Simulation summary

When Sr2PdPt3Ge4 in P-4m2 is calculated with r2SCAN, the plasma frequency ωp is 4.62 eV, the root-mean-square Fermi velocity is 6.11 ×10⁵ m/s, the ρ0λ product is 14.4 ×10⁻¹⁶ Ω m², the plasma frequency along the direction where it is lowest is 2.82 eV, the maximum plasma frequency is 5.29 eV and the resistivity × MFP along the best axis is 10.7 ×10⁻¹⁶ Ω m².
We ran r2SCAN on YPtAg in P-1 and found that its position of the reflectivity dip is 560 nm and its minimum reflectance of the dip is 40 %.
When Ba₂Ag₇In in P4̄m2, tetragonal is calculated with r2SCAN, the ρλ along the worst axis is 27.5 ×10⁻¹⁶ Ω m².
When C₁₅H₂₀N₂O₂ in C2, monoclinic is calculated with r2SCAN+rVV10, the electron density-of-states effective mass is 7.1 mₑ, the effective conduction band density of states (300 K) is 4.8e+20 per cm³, the energy distance from the lowest conduction band to the next is 0.11 eV, the mh is 25 mₑ, the valence-band density-of-states effective mass is 12 mₑ and the effective DOS Nv (T = 300 K) is 1e+21 per cm³.
When RbNiUSe₃ in Cmcm, orthorhombic is calculated with r2SCAN+rVV10, the plasma frequency ωp is 1.31 eV, the root-mean-square Fermi velocity is 2.34 ×10⁵ m/s, the ρ0λ product is 68.6 ×10⁻¹⁶ Ω m², the plasma frequency along the direction where it is lowest is 0.14 eV, the maximum plasma frequency is 2.09 eV and the resistivity × MFP along the best axis is 27.5 ×10⁻¹⁶ Ω m².
We ran r2SCAN on Mg₁₇AgZn₁₁ in Cm, monoclinic and found that its average volume per atom is 18.2 Å³ per atom.
We ran r2SCAN on CsMgRhF₆ in Imma, orthorhombic and found that its 5p orbital population per Cs atom (occupied states) is 6.0, its occupied Cs 5p band centre relative to the VBM is -6.76 eV, its 4d orbital population per Rh atom (occupied states) is 7.0, its occupied Rh 4d band centre relative to the VBM is -1.93 eV, its 2p orbital population per F atom (occupied states) is 5.7 and its occupied F 2p band centre relative to the VBM is -4.10 eV.
When Y3Ir4Sn4 in Immm is calculated with r2SCAN, the volumetric mass density is 10.5 g/cm^3.
When Ba₄Mg(CN₂)₄F₂ in P2₁/c, monoclinic is calculated with r2SCAN, the mean Bader atomic volume of barium is 23.8 Å3, the mean Bader atomic volume of magnesium is 5.0 Å3, the mean Bader atomic volume of carbon is 6.2 Å3, the mean Bader atomic volume of nitrogen is 16.8 Å3 and the mean Bader atomic volume of fluorine is 13.7 Å3.
We ran r2SCAN+rVV10 on C₇H₆O₄S₃ in P2₁/c, monoclinic and found that its 3p orbital population per S atom (occupied states) is 3.8 and its occupied S 3p band centre relative to the VBM is -3.26 eV.
We ran r2SCAN shifted to the HSE06 gap on CsMg(NH)(NH₂) in Pnma, orthorhombic and found that its n∞ is 1.76, its optical dielectric constant is 3.09, its index of refraction at 589 nm is 1.80, its Δn (long-wavelength limit) is 0.045, its Δn at 589 nm is 0.063 and its constringence is 22.
We ran r2SCAN+U on AgNi₃O₂F₆ in P3̄m1, trigonal and found that its μ_0M_s is 0.23 T and its DOS spin polarization at EF is 100 %.